Computed values

| Compound | Symmetry | System | Functional | Remark | CBM depth below vacuum [eV] |
|---|---|---|---|---|---|
| triclinic C<sub>3</sub>H<sub>8</sub>Cl<sub>5</sub>N<sub>2</sub>NaO<sub>2</sub>Os | No. 2 | (100)-oriented surface, H-terminated, with H, C (out of CHN), N (out of HNClO), Cl, C, HClO (out of HNClO), H, HN (out of CHN), C, NaOs and H beneath, from the bulk band edges | r²SCAN+rVV10 | - | 4.7 |
| CdFe<sub>2</sub>O<sub>4</sub> spinel ferrite | - | (311)-oriented surface, terminated by half a layer of O, with O beneath, from the bulk band edges | r²SCAN+U | - | 3.5 |
| monoclinic lutetium nickelate | No. 14 | (001)-oriented surface, terminated by half a layer of O, with LuO beneath, from the bulk band edges | DFT-r2SCAN | - | 5.6 |
| triclinic C<sub>18</sub>H<sub>12</sub>F<sub>4</sub>MnN<sub>2</sub>O<sub>6</sub> | No. 2 | (1-10)-oriented surface, terminated by half a layer of H, with H, 2 O (out of CO<sub>2</sub>), F (out of CF), C (out of CH) and C beneath, from the bulk band edges | DFT-HSE06 | - | 3.4 |
| Tm(SeO3)Cl | Pnma | (010) surface, ending in O over TmSeOCl, from the bulk band edges | DFT-r2SCAN | 4f levels left out | 2.9 |
| monoclinic SrPt<sub>2</sub>S<sub>4</sub> | No. 11 | (010)-oriented surface, terminated by half a layer of PtS<sub>2</sub>, with SrPtS<sub>2</sub> beneath, from the bulk band edges | DFT-HSE06 | - | 4.4 |
| tetragonal Ta<sub>9</sub>VO<sub>25</sub> | No. 82 | (100)-oriented surface, terminated by half a layer of O, with TaO<sub>2</sub> beneath, from the bulk band edges | DFT-HSE06 | - | 4.4 |
| Sn2Se3S | P-1 | (10-1) surface, ending in Se (out of Sn2Se3) over S, Sn2Se2 (out of Sn2Se3) and Sn2Se3, from the bulk band edges | r²SCAN+rVV10 | - | 6.0 |
| monoclinic Ag<sub>2</sub>HfTe<sub>3</sub> | No. 12 | (40-1)-oriented surface, Te-terminated, with half a layer of Ag and Te beneath, from the bulk band edges | r²SCAN+rVV10 | - | 4.2 |
| Hg2CdSeS2 | Cmc21 | (110) surface, ending in HgCdSeS over Hg2S2, from the bulk band edges | r²SCAN+rVV10 | - | 5.5 |
| triclinic RbTiBr<sub>3</sub> | No. 2 | (011)-oriented surface, RbBr-terminated, with 2 Br beneath, from the bulk band edges | DFT-HSE06 | - | 1.6 |
| beta-calcium chromite | - | (101)-oriented surface, O-terminated, with O and Cr beneath, from the bulk band edges | r²SCAN+U | - | 2.7 |